Within HSE06 ΔSCF on r²SCAN+rVV10 geometries, a C atom (bonded to H and 2 C; one of 3 alike) of intact adsorbed pyridine on pristine GaAs(110) (coverage 0.74 per nm²) (remark: not checked against measurements; less sure, as electrons probably drifted into a level that the hole pulls down) is found to have a shift in C 1s binding energy relative to C with H and 2 C neighbours in gas-phase pyridine, averaged over 3 such atoms of -0.38 eV.

Within r2SCAN, an O atom (bonded to 2 In and 1 Ga; to 2 In and 2 Ga without the defect; 3.32 Å from the defect) at an O vacancy (charge +2; the missing O was bonded to 1 In and 2 Ga; nearest metals Ga at 2.1 Å, Ga at 2.2 Å, In at 2.9 Å, In at 3.3 Å and Ga at 3.4 Å) in a-InGaO (In:Ga = 1:2) (remark: such values missed their lab check; a learned potential made the glass) is found to have an electric quadrupole coupling constant C_Q of the O-17 nucleus of 3.16 MHz and a quadrupolar asymmetry parameter ηQ of 0.16.

Within HSE06, a near-interface Si vacancy in HfSiO4/Si(001) (1.8 Å into the Si from interface 1, the upper (001) face of Si against HfSiO4, at a site bonded to 4 Si) (remark: one site in one model; the defect moves or rebonds away from this site; includes a wider rearrangement of the stack; this method missed its lab check) is found to have a vertical transition level relative to the Si valence band maximum, q = +1 → 0 of 0.88 eV, a reorganisation energy released in charge state 0 after vertical charge transition from +1 of 0.21 eV, a vertical transition level relative to the Si valence band maximum, q = 0 → +1 of 0.28 eV, a reorganisation energy released in charge state +1 after vertical charge transition from 0 of 0.39 eV and a total mass-weighted displacement, +1/0 of 3.1 amu^½ Å.

The band of the rock of CH3 bonded to Si (mixed with the antisymmetric Si-C stretch of CH3 bonded to Si; the 3rd highest in wavenumber of 3 such; 2 modes per cell) at the reacting site before the step O-SiMe3* + SiCl4 → O-SiCl3* + SiMe3Cl (earlier: SiMe3(NMe2) binds at O-H and loses NMe2 as HNMe2) on α-cristobalite SiO2(101) with 4.9 single silanols per nm² (1.6 nm² cell) was studied in r²SCAN+rVV10 (remark: such values missed their lab check in r2SCAN+rVV10; less sure, as it couples to atoms that were held), where its mean harmonic wavenumber weighted by IR intensity equals 666 1/cm and its harmonic frequency ω of the deuterated analog (D for H) equals 502 1/cm.